amorphous InGaZnO4, In atom (neighbours O at 2.07, 2.12, 2.13, 2.14 and 2.36 Å; nearest metal Zn at 3.20 Å; 2.57 Å from the defect) at an O vacancy (charge +2; the missing O was bonded to 1 In, 1 Ga and 1 Zn; nearest metals Zn at 2.3 Å, In at 2.6 Å, Ga at 2.7 Å, Zn at 3.2 Å and In at 3.4 Å) | LAK on r2SCAN geometries (remark: such values missed their lab check, which had only other elements; a learned potential made the glass) | ¹¹⁵In quadrupole coupling C_Q (eQV_zz/h): -151 MHz | EFG tensor asymmetry: 0.69
amorphous indium gallium zinc oxide with an atomic ratio of In:Ga:Zn = 3:1:2, In atom (bonded to 6 O; 3.38 Å from the defect) at interstitial H (charge +1; as a hydroxyl; nearest metals In at 2.6 Å, In at 2.7 Å, In at 2.8 Å, Ga at 2.8 Å and In at 2.9 Å) | HSE06 on r2SCAN geometries (remark: such values missed their lab check, which had only other elements; a learned potential made the glass) | ¹¹⁵In quadrupole coupling C_Q (eQV_zz/h): -275 MHz